Computed values

| compound | space group | theory | remark | total energy with respect to the P42/m structure [meV per atom] |
|---|---|---|---|---|
| palladium(II) selenide | #216 | DFT-LDA | doubtful: it includes the strain energy of another functional's geometry | 256.4 |